DFT results

Compound, Theory, Principal EFG component V_zz at the Mg site [×10²¹ V/m²], Principal EFG component V_zz at the In site [×10²¹ V/m²], Asymmetry parameter of the electric field gradient at In, Absolute value of the nuclear quadrupole coupling constant of indium [MHz], Highest-frequency In NQR line [MHz], Principal EFG component V_zz at the Se site [×10²¹ V/m²]
spinel MgIn2Se4, r2SCAN+rVV10, 0.00, -0.65, 0.00, 12.1, 2.02, -0.87